DFT results

DFT (PBEsol) gives Pt2Ir3La in P6/mmm a density of states N(E) averaged over approximately EF ± 0.2 eV of 0.817 states/eV per atom, a G_VRH of 103.3 GPa, a Hill Young's modulus EH of 270.1 GPa, an elastic tensor component C11 of 343.4 GPa, an elastic tensor component C12 of 176.4 GPa and an elastic tensor component C13 of 153.9 GPa.
rSCAN predicts that CuTi2As3 in P-4m2 has a density of states N(E) averaged over approximately EF ± 0.2 eV of 0.503 states/eV per atom.
DFT-LDA predicts that LaZn2GaGe in Imm2 has a density of states N(E) averaged over approximately EF ± 0.2 eV of 0.265 states/eV per atom.
HISS+SOC predicts that GaSc4PS2 in P2/m has a density of states N(E) averaged over approximately EF ± 0.2 eV of 0.166 states/eV per atom.
DFT-LDA gives Zn2SnHgTe4 in C2/m a density of states N(E) averaged over approximately EF ± 0.2 eV of 0.261 states/eV per atom.
r2SCAN+SOC gives Al4Cu2AgIr in P3m1 a density of states N(E) averaged over approximately EF ± 0.2 eV of 0.221 states/eV per atom.
r2SCAN meta-GGA gives gamma′-Co3Ti ((001) biaxial strain, ε∥ = +1.5%, ε⊥ = 0) (remark: doubtful) a density of states N(E) averaged over approximately EF ± 0.2 eV of 0.821 states/eV per atom, an average band velocity magnitude at EF of 2.756 10⁵ m/s, a spin polarization ratio near the Fermi energy of -93.20 %, a maximum local spin moment of 1.384 Bohr magnetons, a total energy per atom referenced to zero strain of 6.365 meV/atom and an average in-plane stress (σxx + σyy)/2 (tensile > 0) of 5.642 GPa.
revTPSS gives W2V3 in I4/mmm a density of states N(E) averaged over approximately EF ± 0.2 eV of 1.050 states/eV per atom.
HSE06 hybrid DFT predicts that Mo3Zr3C4 in C2 has a density of states N(E) averaged over approximately EF ± 0.2 eV of 0.378 states/eV per atom.
WC predicts that Sc2S in P4/nmm (+0.75% biaxial strain in the (100) plane) has a density of states N(E) averaged over approximately EF ± 0.2 eV of 0.828 states/eV per atom.
OFR2 predicts that CuSr2N2 in I4/mmm has a density of states N(E) averaged over approximately EF ± 0.2 eV of 0.762 states/eV per atom.
HSE06 hybrid DFT gives ZnAu2Al3 in P4/mmm a density of states N(E) averaged over approximately EF ± 0.2 eV of 0.231 states/eV per atom.